LaCrIrO6 [P-31c] | r²SCAN+U | principal EFG component V_zz at the Ir site: 8.99 ×10²¹ V/m² | asymmetry parameter of the electric field gradient at Ir: 0.00 | Ir quadrupolar coupling magnitude: 177 MHz | maximum iridium nuclear quadrupole resonance (NQR) frequency: 88.6 MHz